Simulation summary

CaFeMnP2 (space group I-4m2) by PBEsol -> formation energy -0.91 eV/atom